PbSbAsO6 (space group No. 149) by DFT-PBEsol -> effective mass of electrons 0.36 mₑ
ordered Na1.75Li0.25Se (space group No. 215) by DFT-PBE -> effective mass of electrons 0.24 mₑ
ordered Cd0.2Zn0.8S0.6Te0.4 (space group No. 160) by DFT-PBE -> effective mass of electrons 0.10 mₑ
ordered Zn0.5Hg0.5In2S4 (space group No. 216) by revPBE -> effective mass of electrons 0.08 mₑ